Computed values

compound, method, ΔH(298 K) of reaction [eV]
heterogeneous reaction MoF6(gas) + 3 H2(gas) → Mo(solid) + 6 HF(gas), CCSD(T) with measured sublimation enthalpies, -1.06